Computed values

Cs5AuP2 in R-3m by GGA-PBEsol → electron effective mass m* 0.40 m0
Zn6SiGe2O12 in #1 by HSE → electron effective mass m* 0.35 m0
Nb2O5 in #12 by GGA-PBEsol (remark: doubtful: a label or description may not fit the structure that was computed) → electron effective mass m* 0.71 m0 [experiment: Nb2O5 (phase not stated): electron mass 3 m_e (density-of-states)]
InAl2As3 in Pmn21 by DFT-LDA → electron effective mass m* 0.06 m0
Ac4O4Br3Cl in I4mm by r²SCAN → electron effective mass m* 0.51 m0
CdAt2 in #164 by rev-vdW-DF2 → electron effective mass m* 0.11 m0
CdGa2GeO6 in #15 by r2SCAN+D3(BJ) → electron effective mass m* 0.30 m0
Bi4As4Se8TeS3 in Pm by rev-vdW-DF2 (remark: doubtful: the gap is so narrow that the bands may be inverted) → electron effective mass m* 0.13 m0
PbAt2 in #186, two-dimensional structure, 4-layer-thick film by rVV10 → electron effective mass m* 0.16 m0
Na2GaBO4 in #82 by HSE03 → electron effective mass m* 0.44 m0
Bi4Sb2Se4Te5 in #8, two-dimensional structure, 1 ML by rVV10 → electron effective mass m* 0.10 m0
ordered In0.6Al0.4P in #8 by HSEsol → electron effective mass m* 0.33 m0